Computed values

Within PBE, Ga2InYO6 (R3) (remark: doubtful: it includes the strain energy of another functional's geometry) is found to have a formation energy of -2.13 eV/atom.